Computed values

## Si on the Ir site at the coincidence interface between IrAl(110) and Ta-terminated TaN(0001) in the WC structure, one solute atom per 1.14 nm², matched at 9:16 surface cells, rotated by 5.9°, TaN strained by -0.4% and -4.2%
r²SCAN results
remark: not checked against measurements; an idealized interface, with no sites tried inside the TaN; the host has moments that may be an artifact; the conductor would break within itself first
impurity segregation energy to the cleaved TaN face from substitutional solution in bulk IrAl (negative favours segregation): -2.52 eV

## hexagonal gallium nitride, defect pair of hydrogen at an interstitial site and arsenic substituting for nitrogen, charge 0, spin 1/2, about Cs symmetry, nucleus: N with 1 H at 1.06 Å and 3 Ga at 1.90 Å, 2.87 Å from the atom with the most spin
HSE06 results
remark: this charge is never the stable one
¹⁴N principal hyperfine coupling constant (smallest in magnitude): 52.2 MHz
¹⁴N HFC principal value Aii (second largest in magnitude): 52.3 MHz
A(¹⁴N) principal value (largest in magnitude): 79.5 MHz
core-polarization contribution to the ¹⁴N isotropic hyperfine coupling constant: -8.30 MHz